First-principles data

| Crystal | Symmetry | Case | Theory | Remark | Result |
|---|---|---|---|---|---|
| bare GaSb(110) slab | - | etch step Cl2(g) → Cl (on 1 Ga) + Cl (on 1 Sb) (Cl2 breaking its Cl-Cl bond), 1.58 nm² cell | rev-vdW-DF2//r2SCAN+rVV10 | not checked against measurements | reaction energy (from the separated reactants to the product) -3.04 eV |
| [Cu(C$_6$H$_4$N$_3$)$_2$]- (solvent: water) | - | linear, singlet, ligand bound by 2 ring N; ligand, in any protonation state: benzotriazole | B3LYP-D4/C-PCM with 12 explicit outer waters | - | mean bond length from Cu to the ligand's ring N 1.881 Å; number of hydrogen bonds donated to the outer waters 0.00; number of hydrogen bonds accepted from the outer waters 5 |
| m-HfO$_2$(001) on a-SiO$_2$ | - | Hf atom (bonded to 6 O at 2.05 to 2.39 Å; 2.0 Å from the defect's centre; 6.3 Å into the monoclinic HfO2 from the other interface) at an O vacancy (charge 0; 5.9 Å into the monoclinic HfO2 from the interface) in a stack | HSE06 ΔSCF | atoms' shifts narrowly missed their lab check; one small model of the interface; the frozen core made Hf's shifts 21% too large in test molecules | core-level Hf 4f binding-energy shift (relative to the mean line inside the monoclinic HfO2 without the defect) -0.51 eV |
| the transition state of the gas-phase protolysis AlH(CH3)2 + CH3C(O)OH → AlH(CH3C(O)O)(CH3) + CH4 | - | singlet path | ωB97X-D3(BJ) | - | H-C distance (forming bond) 1.46 Å; H-C Mayer bond order (forming bond) 0.41 |
| amorphous Si$_2$N$_2$O with NH$_2$, OH and NH surface densities of 1.7, 3.4 and 3.4 nm⁻², respectively | - | etch step (*NH)2(*O)SiF + HCl(g) → (*NH)2SiClF + *OH (HCl breaking the Si-O back bond), at the Si that starts bonded to F at 1.59, O at 1.64, N at 1.69 and N at 1.71 Å, whose 1.64 Å bond breaks, 1.18 nm² cell | rev-vdW-DF2//r2SCAN+rVV10 | r2SCAN+rVV10 missed its lab check on barriers; a higher saddle may lie on the way; a proton is already shared or passed in the adsorbed state; its edge-sharing tetrahedra may be unusually reactive; one patch of a glass that a learned potential made; one site of one small amorphous model; the surface is metastable, as it has a lower form | activation barrier (from the adsorbed state) 1.79 eV |
| a-In-Zn-O (cation ratio In:Zn = 2:1) | - | Zn atom (bonded to 4 O; to 5 O without the defect; 2.35 Å from the defect) at an O vacancy (charge +2; the missing O was bonded to 4 In and 1 Zn; nearest metals In at 2.3 Å, In at 2.3 Å, Zn at 2.4 Å, In at 2.4 Å and In at 2.5 Å) | LAK on r2SCAN geometries | such values missed their lab check; a learned potential made the glass | quadrupole coupling C_Q of ⁶⁷Zn 32.8 MHz |
| o-HfO$_2$ | Pca2$_1$, orthorhombic | scandium-fluorine pair ($\mathrm{Sc_{Hf}}$–$\mathrm{F_{O}}$), charge -1, spin 1/2, on the O site with 3 Hf at a mean 2.10 Å, about C1 symmetry, nucleus: Hf with 7 O at 2.04 to 2.26 Å, 3.25 Å from the atom with the most spin | DD-PBE0 on HSE06 geometries | hardly checked against measurements for such a metal; this charge is never the stable one; the electron may be partly the host's own; the orbital term is left out, and may be large; the isotropic part lacks core polarization | isotropic ¹⁷⁷Hf hyperfine coupling a 0.69 MHz; axial ¹⁷⁷Hf hyperfine coupling b (A∥ = a + 2b) 8.45 MHz |
| tetragonal PbTiO₃ | P4mm | erbium substitutional on lead, using elemental reference phases for the atomic chemical potentials | rev-vdW-DF2 with HSE06 band edges | the guest's 4f shell is frozen; not checked against measurements | formation energy with Fermi level in mid gap -5.53 eV; most stable charge with Fermi level in mid gap 1 e |
| uncovered (100) face of copper | - | C atom (bonded to 2 H and 2 C; one of 2 alike) of intact adsorbed Ru(EtCp)2, coverage 0.99 per nm² | r2SCAN ΔSCF on r2SCAN+rVV10 geometries | not checked against measurements; partly dissociated, with a bond stretched by over 18% | core-level C 1s binding-energy shift (relative to C bonded to 2 H and 2 C in gaseous Ru(EtCp)2, after adding the adsorbate-free surface's work function) -0.69 eV; initial-state part of the C 1s shift (relative to C bonded to 2 H and 2 C in gaseous Ru(EtCp)2, after adding the adsorbate-free surface's work function) 1.38 eV; final-state (screening) part of the C 1s shift (relative to C bonded to 2 H and 2 C in gaseous Ru(EtCp)2, after adding the adsorbate-free surface's work function) -2.07 eV |
| reaction Ni(dmap)2* → Ni(CH3N(CH3)CH2C(CH3)O)(dmap)* + H* on Al-terminated NiAl(100) | - | dmap: 1-dimethylamino-2-propoxide | harmonic transition-state theory on optB88-vdW//rev-vdW-DF2 | the same calculation in rev-vdW-DF2 missed its lab check on barriers; a bond is so stretched that an adsorbate may be little more than its pieces; the barrier may be too low, as DFT didn't follow the whole path | log10 of the forward rate constant in s⁻¹ (200 °C) 2.7; log10 of the forward rate constant in s⁻¹ (300 °C) 4.6; log10 of the forward rate constant in s⁻¹ (400 °C) 5.9 |
| baddeleyite (ZrO$_2$) | - | niobium-gallium pair ($\mathrm{Nb_{Zr}}$–$\mathrm{Ga_{Zr}}$), charge -1, spin 1/2, about C1 symmetry | r2SCAN on HSE06 geometries | - | net spin on all the Ga atoms 0.01 electrons; net spin on all the Nb atoms 0.73 electrons; net spin on all the O atoms 0.19 electrons; net spin on all the Zr atoms 0.08 electrons |
| product complex of the gas-phase reaction Al(CH3CH(CH3)O)(CH3)2 + SiCl(OSiH3)3 → Al(CH3CH(CH3)O)(CH3)Cl + Si(CH3)(OSiH3)3 | - | singlet; second reactant: a molecular model of a chloride; surface modeled: silica | ωB97X-D3(BJ) | - | Si-C distance (bond that the reaction forms) 1.84 Å; Si-C Mayer bond order (bond that the reaction forms) 1.23 |
| Si | - | zinc-selenium pair ($\mathrm{Zn_{Si}}$–$\mathrm{Se_{Si}}$), in its lowest form at each charge | r2SCAN meta-GGA | - | relaxation volume (charge 0) 5.8 Å³; slope of the formation energy with tensile biaxial strain in the (001) plane (charge 0) -44 meV/%; slope of the formation energy with tensile strain under uniaxial stress along [110] (charge 0, minimum over orientations) -24 meV/%; slope of the formation energy with tensile strain under uniaxial stress along [110] (charge 0, maximum over orientations) -18 meV/% |
| gaseous GeEtCl3 | - | name: trichloro(ethyl)germane | G0W0@ωB97X-D3(BJ)//ωB97X-D3(BJ) | - | binding energy of occupied level 7 (counted from the highest, with levels of like energy grouped) 14.2 eV; binding energy of occupied level 8 (counted from the highest, with levels of like energy grouped) 14.4 eV; binding energy of occupied level 9 (counted from the highest, with levels of like energy grouped) 15.5 eV; binding energy of occupied level 10 (counted from the highest, with levels of like energy grouped) 16.4 eV; binding energy of occupied level 11 (counted from the highest, with levels of like energy grouped) 17.9 eV |
| ZnTe | - | hydrogen-chlorine pair ($\mathrm{H_{i}}$–$\mathrm{Cl_{Te}}$), charge 0, C2v symmetry, local vibrational mode: the 2nd highest of 4, a bend or wag of H across its bonds to Zn and Zn | r2SCAN meta-GGA | - | share of the mode's kinetic energy (on the defect's H) 0.98; share of the mode's kinetic energy (on the defect's Cl) 0.02; angle of the motion from a ⟨100⟩ direction (for the defect's H) 0 degrees |
| a-In-Ga-O (cation ratio In:Ga = 1:5) | - | Ga atom (neighbours O at 1.83, 1.97, 1.99, 2.00, 2.08 and 2.26 Å; nearest metal Ga at 2.83 Å; 2.69 Å from the defect) at interstitial H (charge +1; as a hydroxyl; nearest metals Ga at 2.4 Å, Ga at 2.6 Å, Ga at 2.7 Å, In at 2.8 Å and In at 2.9 Å) | r2SCAN meta-GGA | not checked against measurements; a learned potential made the glass; without the cell's charged background, about 0.2 eV higher per unit of positive charge; with the core hole its sign may differ | initial-state Ga 1s binding-energy shift (relative to its element's mean in the defect-free film) -0.01 eV; initial-state Ga 1s binding-energy shift (relative to the same atom without the defect) 0.26 eV |
| the gas-phase protolysis GaF3 + PH3 → Ga(PH2)F2 + HF | - | - | transition-state theory with Eckart tunneling on PBE0-D3(BJ)//ωB97X-D3(BJ) | the same calculation in ωB97M-V missed its lab check on rates | log10 of the rate constant in cm³ molecule⁻¹ s⁻¹ (100 °C, high-pressure limit) -16.2; log10 of the rate constant in cm³ molecule⁻¹ s⁻¹ (200 °C, high-pressure limit) -15.6; log10 of the rate constant in cm³ molecule⁻¹ s⁻¹ (300 °C, high-pressure limit) -15.1; log10 of the rate constant in cm³ molecule⁻¹ s⁻¹ (400 °C, high-pressure limit) -14.7 |
| wurtzite AlN | P63mc | Ga on Al's site next to a vacancy of N, charge 0, spin 1/2, about C1 symmetry, nucleus: N with 4 Al at 1.88 to 1.90 Å, 4.79 Å from the atom with the most spin | DD-PBE0 on HSE06 geometries | - | isotropic ¹⁴N hyperfine coupling a 16.9 MHz; axial ¹⁴N hyperfine coupling b (A∥ = a + 2b) 1.76 MHz; quadrupole coupling eQVzz/h of ¹⁴N -0.12 MHz; net spin on the atom (in its Voronoi cell) 0.042 electrons |
| short-circuited Pd(001)/PbZr$_{0.5}$Ti$_{0.5}$O$_3$(001)/Pd(001) capacitor with a tetragonal P4mm film | - | 16 cation planes thick, ending in (Zr,Ti)O2 below and PbO above, ordered alloy, fcc Pd strained to fit the film, single domain, polarized toward the top interface, at the interface that the polarization points toward | r2SCAN+rVV10 | not checked against measurements | areal density of contacts from the film's Pb to the electrode's Pd 25.2 per nm²; shortest length of contacts from the film's Pb to the electrode's Pd 2.89 Å; mean length of contacts from the film's Pb to the electrode's Pd 2.90 Å |
| clean CoSi$_2$(111) surface with Si–Co–Si trilayer termination | - | surface Si atom (bonded to 3 Co and 3 Si, and to N of the adsorbate; level with the adsorbate-free surface's top heavy atom) beside intact adsorbed HNEtMe, coverage 0.91 per nm² | r2SCAN on r2SCAN+rVV10 geometries | - | Bader charge of Si (ground state) 0.88 e; Bader charge of Si (with the core hole, counting its charge) 0.02 e |
| a-InGaZnO (In:Ga:Zn = 4:1:1) | - | O atom (bonded to 4 In; 3.06 Å from the defect) at an O vacancy (charge +2; the missing O was bonded to 3 In and 1 Ga; nearest metals Ga at 2.3 Å, In at 2.6 Å, In at 2.6 Å, In at 2.6 Å and Zn at 2.7 Å) | LAK on r2SCAN geometries | such values missed their lab check; a learned potential made the glass | quadrupole coupling C_Q of ¹⁷O -2.43 MHz |
| gaseous Sc(tBu)Cl2 | - | name: (tert-butyl)dichloroscandium | ωB97M-V//ωB97X-D3(BJ) | not checked against measurements | vertical ionization energy 8.42 eV; adiabatic ionization energy (the cation is rearranged) 7.65 eV; vertical electron affinity 0.69 eV; adiabatic electron affinity 1.22 eV; anion vertical detachment energy 1.60 eV |
| SiH2Cl2 adsorbed on GaAs(100)-(2×2), ending in As-S pairs | - | coverage 0.78 per nm², intact | r2SCAN+rVV10 | - | net Bader charge on the adsorbate -0.02 e; vacuum level shift on adsorption -0.43 eV |
| reaction Mo(CH2CHCH2)Cp(CO)2* → Mo(CH2CHCH2)(CO)2* + (Cp)* on Mo(321) precovered with 1.8 CH2CHCH2 per nm² | - | 1.67 nm² cell | harmonic transition-state theory on rev-vdW-DF2 | this method missed its lab check on clean surfaces' barriers; the layer rearranges into a higher form than its reference, and a lower one may exist; the search may have missed a lower arrangement of the layer; may be too fast, as any rise to the separated fragments isn't counted | log10 of the reaction probability per collision from the gas (300 °C, if the layer doesn't block it) 0.0 |
| Ta-doped cubic SrTiO$_3$ (Pm-3m) with 6.25% of the Ti sites substituted (1.0×10²¹ cm⁻³) | - | periodic array of neutral dopants, at the undoped r2SCAN lattice, no spin-orbit coupling | r2SCAN meta-GGA | not checked against measurements; forms that distort the whole host were lower | Fermi level above the conduction band edge (undoped host with as many electrons in rigid bands) 0.151 eV; density of states at the Fermi level (undoped host with as many electrons in rigid bands) 1.3e+22 per eV per cm³ |
| a shorted capacitor of wurtzite Al0.67Sc0.33N (0001) on Pt(111) and under W-ended WN(0001) | - | 8 cation planes thick, ordered alloy with zigzag chains of the rarer cation, fcc Pt and NiAs-type WN strained to fit the film, abrupt single-domain model, polarized away from the top interface | TASK on r2SCAN+rVV10 geometries | not checked against measurements | out-of-plane electric field in the film (negative if it opposes the polarization) 9.4 MV/cm |
| SiO$_2$(101) (α-cristobalite, 4.9 single silanols/nm²) | - | band of the O-H stretch of weakly hydrogen-bonded OH bonded to Si (the lower in wavenumber of 2 such; one mode per cell) at the reacting site after the step O-Hf(C5H5)(OH)2* + H2O → O-Hf(OH)3* + CpH (earlier: HfCp(NMe2)3 binds at O-H and loses NMe2 as HNMe2, then H2O replaces the grafted group's NMe2 with OH, releasing HNMe2 (twice)), 1.6 nm² cell | rev-vdW-DF2 | the product may have lower forms | mean length of the stretching bonds 0.979 Å |
| GaN | - | vacancy-germanium pair ($\mathrm{V_{N}}$–$\mathrm{Ge_{Ga}}$), charge +1, spin 1/2, about C3v symmetry, nucleus: Ga with 4 N at 1.94 to 1.97 Å, 3.18 Å from the atom with the most spin, mean of 6 alike | HSE06 hybrid DFT | - | quadrupole coupling eQVzz/h of ⁶⁹Ga 8.32 MHz; field-gradient asymmetry η 0.63; net spin on the atom (in its Voronoi cell) 0.000 electrons; net s spin on the atom (in its PAW sphere) -0.001 electrons; net p spin on the atom (in its PAW sphere) -0.001 electrons |
| WC | P-6m2 | free-standing 3.06 nm thick (11-20) film, 21 atomic layers, 300 K, current along [0001], by projection on atomic spheres | r2SCAN meta-GGA | magnetic here, unlike the bulk, perhaps spuriously; functionals differ widely on its moments | share of the ballistic conductance (layer 1 from the top, W/C) 13.8 %; share of the ballistic conductance (layer 2 from the top, W/C) 7.9 %; share of the ballistic conductance (layer 3 from the top, W/C) 6.0 %; share of the ballistic conductance (layer 4 from the top, W/C) 3.1 %; share of the ballistic conductance (layer 5 from the top, W/C) 2.9 %; share of the ballistic conductance (layer 6 from the top, W/C) 2.7 % |
| bixbyite In2O3 | Ia-3 | C on O's site next to Ti on In's site, charge +2, C1 symmetry, local vibrational mode: the highest of 2, mainly a stretch of O-C | r2SCAN meta-GGA | its lab check passed, but had no case like this | harmonic wavenumber 1026 cm-1; harmonic wavenumber (¹³C in place of ¹²C at the defect's C) 1003 cm-1; harmonic wavenumber (¹⁸O in place of ¹⁶O at an O 1.39 Å from the defect's C) 1003 cm-1 |
| Ce_Zn-doped MgZnO$_2$ (Pmc21) at 6.25% site fraction, 1.3×10²¹ Ce/cm³ | - | ordered alloy, periodic array of neutral dopants, at the undoped r2SCAN lattice, no spin-orbit coupling | LAK on r2SCAN geometries | not checked against measurements | Fermi level above the conduction band edge (undoped host with as many electrons in rigid bands) 1.084 eV; density of states at the Fermi level (undoped host with as many electrons in rigid bands) 2.3e+21 per eV per cm³ |
| amorphous InGaZnO4 (cooled at 3 K/ps) | - | Ga atom (with a share of the trapped electrons; neighbours O at 1.83, 1.84 and 1.93 Å; nearest metal Ga at 2.35 Å; 1.66 Å from the defect) at an O vacancy holding one H (charge -1; as H on metal; the missing O was bonded to 3 Ga; nearest metals Ga at 1.7 Å, Ga at 2.0 Å, Ga at 2.2 Å, Ga at 3.0 Å and Zn at 3.3 Å) | LAK ΔSCF on r2SCAN geometries | not checked against measurements; a learned potential made the glass; metals trap two of the electrons, and in HSE06 such forms are almost never as stable as charge +1; without the cell's charged background, about 0.2 eV higher per unit of positive charge | core-level Ga 2p binding-energy shift (relative to its element's mean in the defect-free film) -0.54 eV |